According to DD-r²SCANH with spin-orbit coupling, triclinic La2W2O9 has an excess of the least direct gap over the band gap by DD-r2SCANH of 0.00 eV.
At the DD-r²SCANH with spin-orbit coupling level, Na3Ag3W2O6F6 (space group R-3) shows an excess of the least direct gap over the band gap by DD-r2SCANH of 0.25 eV.
According to DD-r²SCANH with spin-orbit coupling, BiIrS (space group P213) has an excess of the least direct gap over the band gap by DD-r2SCANH of 0.36 eV.
At the DD-r²SCANH with spin-orbit coupling level, ordered ZnTe0.5S0.5 (space group P-4m2) shows an excess of the least direct gap over the band gap by DD-r2SCANH of 0.00 eV.
According to DD-r²SCANH with spin-orbit coupling, AlAs has an excess of the least direct gap over the band gap by DD-r2SCANH of 0.86 eV.
At the DD-r²SCANH level, BaTm2O4 (space group Cmcm) (remark: 4f levels left out) shows an excess of the least direct gap over the band gap by DD-r2SCANH of 0.03 eV.
At the DD-r²SCANH with spin-orbit coupling level, In6WO12 (space group R-3) shows an excess of the least direct gap over the band gap by DD-r2SCANH of 0.00 eV.
At the DD-r²SCANH with spin-orbit coupling level, BaCdAsH (space group P4/nmm) shows an excess of the least direct gap over the band gap by DD-r2SCANH of 0.00 eV.
At the DD-r²SCANH with spin-orbit coupling level, tetragonal perovskite BaTiO3 shows an excess of the least direct gap over the band gap by DD-r2SCANH of 0.47 eV.
At the DD-r²SCANH with spin-orbit coupling level, NaZn2InTe4 (space group I-4) shows an excess of the least direct gap over the band gap by DD-r2SCANH of 0.00 eV.
At the DD-r²SCANH with spin-orbit coupling level, BaSn3O4 (space group P-62c) shows an excess of the least direct gap over the band gap by DD-r2SCANH of 0.00 eV.
At the DD-r²SCANH with spin-orbit coupling level, CsIOF4 (space group Pnma) shows an excess of the least direct gap over the band gap by DD-r2SCANH of 0.00 eV.
According to DD-r²SCANH with spin-orbit coupling, CaBe2As2 (space group P-3m1) has an excess of the least direct gap over the band gap by DD-r2SCANH of 0.81 eV.
According to DD-r²SCANH with spin-orbit coupling, Cu2MgSiS4 (space group I-42m) has an excess of the least direct gap over the band gap by DD-r2SCANH of 0.00 eV.
According to DD-r²SCANH, CF-type CaAl2O4 has an excess of the least direct gap over the band gap by DD-r2SCANH of 0.00 eV.
According to DD-r²SCANH with spin-orbit coupling, LiBe2GaTe4 (space group I-42m) has an excess of the least direct gap over the band gap by DD-r2SCANH of 0.87 eV.
At the DD-r²SCANH with spin-orbit coupling level, Ba5Bi2O2 (space group Ima2) shows an excess of the least direct gap over the band gap by DD-r2SCANH of 0.11 eV.
At the DD-r²SCANH with spin-orbit coupling level, Cs2SiH6 (space group Fm-3m) shows an excess of the least direct gap over the band gap by DD-r2SCANH of 0.39 eV.
At the DD-r²SCANH with spin-orbit coupling level, AgCdGaTe3 (space group I-42d) shows an excess of the least direct gap over the band gap by DD-r2SCANH of 0.00 eV.
According to DD-r²SCANH, NaTbSe2 (space group R-3m) (remark: 4f levels left out) has an excess of the least direct gap over the band gap by DD-r2SCANH of 0.99 eV.
At the DD-r²SCANH with spin-orbit coupling level, SrGe6N8 (space group Imm2) shows an excess of the least direct gap over the band gap by DD-r2SCANH of 0.37 eV.
According to DD-r²SCANH with spin-orbit coupling, LaAgZnAs2 (space group P3m1) has an excess of the least direct gap over the band gap by DD-r2SCANH of 0.00 eV.
At the DD-r²SCANH with spin-orbit coupling level, ordered CuGaTe0.5Se1.5 (space group C2) shows an excess of the least direct gap over the band gap by DD-r2SCANH of 0.00 eV.
According to DD-r²SCANH with spin-orbit coupling, chalcopyrite MgSiAs2 (space group I-42d) has an excess of the least direct gap over the band gap by DD-r2SCANH of 0.00 eV.
According to DD-r²SCANH, akimotoite (MgSiO3) has an excess of the least direct gap over the band gap by DD-r2SCANH of 0.09 eV.
At the DD-r²SCANH with spin-orbit coupling level, half-Heusler ZrPdSn shows an excess of the least direct gap over the band gap by DD-r2SCANH of 0.69 eV.
According to DD-r²SCANH with spin-orbit coupling, InAlO3 (space group P63/mmc) has an excess of the least direct gap over the band gap by DD-r2SCANH of 0.32 eV.
At the DD-r²SCANH with spin-orbit coupling level, Ba4Nb2O9 (space group P-3c1) shows an excess of the least direct gap over the band gap by DD-r2SCANH of 0.00 eV.
At the DD-r²SCANH with spin-orbit coupling level, K3SbS4 (space group I-43m) shows an excess of the least direct gap over the band gap by DD-r2SCANH of 0.07 eV.
According to DD-r²SCANH with spin-orbit coupling, Ga2Te3 (space group Cc) has an excess of the least direct gap over the band gap by DD-r2SCANH of 0.21 eV.
At the DD-r²SCANH with spin-orbit coupling level, chalcopyrite LiGaTe2 shows an excess of the least direct gap over the band gap by DD-r2SCANH of 0.13 eV.
At the DD-r²SCANH with spin-orbit coupling level, BaZn2Si2O7 (space group Cmcm) shows an excess of the least direct gap over the band gap by DD-r2SCANH of 0.17 eV.